Ba-Ca-Ag-Zn compound BaCaAg₂Zn₂ in P3̄m1, #164 / r2SCAN meta-GGA / calculated bandgap energy: 0.0 eV
Y5ZnS4 in I4/m / r2SCAN meta-GGA / Y-4d N(E_F) per eV per Y atom: 0.45 / Zn-3d N(E_F) per eV per Zn atom: 0.010 / S-3p N(E_F) per eV per S atom: 0.066